First-principles data

Formula & Symmetry & Case & Method & Remark & Result \\
\hline
Si$_3$H$_8$* → SiH$_3$SiHSiH$_3$* + H* step on Co/Si-terminated CoSi(100) carrying 1.3 preadsorbed N,N'-diisopropylacetamidinate (iPr-amd) ligands per nm² & - & 1.56 nm² cell, iPr-amd: N,N'-diisopropylacetamidinate & harmonic transition-state theory on optB88-vdW//rev-vdW-DF2 & the same calculation in rev-vdW-DF2 missed its lab check on clean surfaces' barriers; an adsorbate has partly split; an adsorbed state may be short-lived; it may split as it lands & decadic logarithm of the forward rate coefficient in s⁻¹ at 200 °C 10.9; decadic logarithm of the forward rate coefficient in s⁻¹ at 300 °C 11.3; decadic logarithm of the forward rate coefficient in s⁻¹ at 400 °C 11.6 \\
bare Rh(111) & - & Pt atom (in C8H13Pt; bonded to 7 C) of the adsorbed product of the step Pt(MeCp)Me3 → Pt(MeCp)Me2* + Me*, coverage 1.01 per nm² & r2SCAN on r2SCAN+rVV10 geometries & the product may have lower forms; a charge-transfer final state, so the main line may lie higher & QTAIM charge of Pt in the presence of the core hole, including the hole's charge 0.35 e; Pt local magnetic moment (spin part, with core hole) 0.00 μB; increase in the adsorbate's Bader electron population with the core hole (an overestimate of the charge transfer) 0.99 \\
amorphous InZnO_x (In/Zn = 5/1) & - & O atom (bonded to 4 In; 2.77 Å from the defect) at interstitial H (charge -1; as H on metal; nearest metals In at 1.8 Å, In at 1.9 Å, In at 3.0 Å, In at 3.5 Å and Zn at 3.6 Å) & r²SCAN & not checked against measurements; a learned potential made the glass; usually not the lowest form at this charge; without the cell's charged background, about 0.2 eV higher per unit of positive charge; with the core hole its sign may differ & initial-state oxygen 1s core-electron binding energy minus its mean value in the film without defects -0.38 eV; O 1s BE shift (initial state only, same atom, defective minus pristine) -0.15 eV \\
(101) surface of α-cristobalite SiO$_2$ with 4.9 Q³ silanols per nm² & - & reaction O-H* + In(acac)3 → O-In(acac)2* + Hacac (first ligand exchange), A$_{cell}$ = 1.63 nm² & transition-state theory on HSE06-D3(BJ)//r2SCAN+rVV10 with a ωB97M-V cluster correction & r2SCAN+rVV10 missed its lab check on barriers; a higher saddle may lie on the way; the products lie above the transition state & lg(k/s⁻¹) for passage over the barrier from the adsorbed state at 100 °C 8.9; lg(k/s⁻¹) for passage over the barrier from the adsorbed state at 200 °C 9.7; lg(k/s⁻¹) for passage over the barrier from the adsorbed state at 300 °C 10.2; lg(k/s⁻¹) for passage over the barrier from the adsorbed state at 400 °C 10.6 \\
gas-phase dissociative ionization e⁻ + Hf(OMe)4(PMe3) → Hf(OMe)3(PMe3)⁺ + OCH3 + 2 e⁻ & - & - & PBE0-D3(BJ)//ωB97X-D3(BJ) & not checked against measurements & thermochemical onset at 0 K 8.66 eV \\
tetragonal O$_3$SrTi & I4/mcm & V$_{Ti}$, net magnetization 1 μB (q = -1), 0 μB (q = -2), metastable geometry for q = -2 & DD-r2SCAN & one charge is never the lowest (negative U); depends on the cell's size; may include a distortion of the host itself; such values missed their lab check & energy released on relaxing charge state -1 from the equilibrium geometry of charge state -2 to its own 1.43 eV; Huang–Rhys factor S for relaxation in charge state -1 from the geometry of charge state -2 37; effective vibrational quantum ħΩ at charge -1 along the generalized coordinate Q between charge states -1 and -2 33 meV; energy released on relaxing charge state -2 from the equilibrium geometry of charge state -1 to its own 1.54 eV; Huang–Rhys factor S for relaxation in charge state -2 from the geometry of charge state -1 38; effective vibrational quantum ħΩ at charge -2 along the generalized coordinate Q between charge states -1 and -2 36 meV \\
amorphous Si2N2O with 1.7 NH2, 3.4 OH and 3.4 NH per nm² & - & etch step (*NH)2(*O)Si(OH) + HF(g) + NH3(g) → (*NH)2SiF(OH) + *OH + NH3(g) (HF breaking the Si-O back bond, with NH3 as the proton's relay), at the Si that starts bonded to O at 1.62, O at 1.66, N at 1.70 and N at 1.73 Å, whose 1.66 Å bond breaks, 1.18 nm² cell & transition-state theory on RPBE//r2SCAN+rVV10 & r2SCAN+rVV10 missed its lab check on barriers; a higher saddle may lie on the way; a proton is already shared or passed in the adsorbed state; its edge-sharing tetrahedra may be unusually reactive; one patch of a glass that a learned potential made; one site of one small amorphous model; the surface is metastable, as it has a lower form & log10 of the rate constant in s⁻¹ for passage from the adsorbed state through the TS at 25 °C -15.9; log10 of the rate constant in s⁻¹ for passage from the adsorbed state through the TS at 250 °C -3.6; log10 of the rate constant in s⁻¹ for passage from the adsorbed state through the TS at 600 °C 2.8 \\
amorphous GaZnO_x (Ga/Zn = 1/1) & - & O atom (neighbours Ga at 1.83 Å (which has 4 O), Ga at 1.86 Å (4 O), Zn at 2.03 Å (4 O)), quenched, defect-free, sample ID 6, 1 eV broadening applied, energy calibrant: measured ZnO peak & LAK with a full core hole on r2SCAN geometries & such values missed their lab check; a learned potential made the glass & onset energy of the oxygen K-edge NEXAFS spectrum at the 0.25 Mb level 532.25 eV; O K-edge absorption centroid position in the 528–548 eV window 538.82 eV; X-ray absorption peak energy E$_p$ (O K edge, 1st of 5 peaks) 533.8 eV; position of the 2nd of 5 oxygen K-edge absorption peaks 536.0 eV; position of the 3rd of 5 oxygen K-edge X-ray absorption peaks 539.0 eV; energy position of peak 4 of 5 in the O K-edge X-ray absorption near-edge structure 541.3 eV \\
underdense amorphous InGaZnO$_4$ of density 4.75 g/cm³ & - & O atom (neighbours Ga at 1.79 Å (which has 4 O), Ga at 1.85 Å (4 O), In at 2.08 Å (6 O)), quenched, defect-free, sample ID 7, 1 eV broadening applied, energy calibrant: measured ZnO peak & LAK with a full core hole on r2SCAN geometries & such values missed their lab check; a learned potential made the glass & onset energy of the oxygen K-edge NEXAFS spectrum at the 0.25 Mb level 532.80 eV; O K-edge absorption centroid position in the 528–548 eV window 539.14 eV; X-ray absorption peak energy E$_p$ (O K edge, 1st of 4 peaks) 534.4 eV; position of the 2nd of 4 oxygen K-edge absorption peaks 536.3 eV; position of the 3rd of 4 oxygen K-edge X-ray absorption peaks 538.1 eV; energy position of peak 4 of 4 in the O K-edge X-ray absorption near-edge structure 543.2 eV \\
aqueous-phase conversion of [Au(C$_2$O$_4$)(H$_2$O)$_2$]⁺ to [Au(C$_2$O$_4$)(OH)(H$_2$O)] with release of H⁺ & - & ligand, in any protonation state: oxalate & LC-ωPBE-D3(BJ)/SMD//B3LYP-D4 with no outer waters and a literature proton hydration energy & the same calculation in ωB97M-V/SMD missed its lab check; the method's mean absolute error on like measurements is 4.1 log units & acid dissociation constant (pKa) at 25 °C -7.1 \\
N_O in amorphous Ga-Zn oxide (Ga:Zn = 2:1) & - & for E$_F$ at the conduction band minimum and ½N$_2$ and ½O$_2$ reservoirs, at the oxygen site formerly bound to gallium at 1.80 and 1.84 Å and zinc at 2.13 Å & r²SCAN & a learned potential made the glass; not checked against measurements, and a related check on crystals missed; a single hole may be bound too weakly; one site in one model; includes a lasting rearrangement of the glass & formation energy in charge state 0 4.27 eV \\
clean Si(001)-2×1, with its top two layers of Ge & - & band of the bend of GeH bonded to three Ge (2 modes per cell) at the reacting site after the step AsH3(g) → AsH2* + H* (at the two atoms of one dimer (bare Ge and bare Ge)), 2.4 nm² per periodic cell & r2SCAN+rVV10 & the product may have lower forms & min. harmonic freq. in the band 549 cm-1; highest harmonic normal-mode frequency within the band 561 cm-1 \\